First-principles data

Ba5Ru2O10 in P63/mmc by HSE06 → calculated Eg (direct) 2.34 eV
PtIn6Ga2O8 in Fm-3m, No. 225 by HSE06 → calculated Eg (direct) 1.63 eV, calculated Eg^SOC 1.47 eV